crystal  case  method  remark  transition level above valence band of 4H-SiC (+2/+1) [eV]
C on Si's site near the interface of SiO2 on 4H-SiC(11-20)  2.1 Å into the amorphous SiO2 from interface 2, at a site bonded to 4 O  HISS  one site in one model; not converged with the cell's size; the same calculation in HSE06 missed its lab check  0.80